DFT results

According to ωB97M-V/SMD//B3LYP-D4, the transition state of neutral hydrolysis of the Zn-Se bond in Zn(OH)(H2O)2-SeH (ZnSe cluster) in aqueous solution (3 further explicit waters, in pure water, hydrolysis; at this point: Zn-Se breaks) has a Zn-Se Wiberg bond order (bond to the leaving group) of 0.05, an intrinsic atomic orbital charge on the central Zn of 1.54 e and an intrinsic atomic orbital charge on the leaving Se of -0.89 e.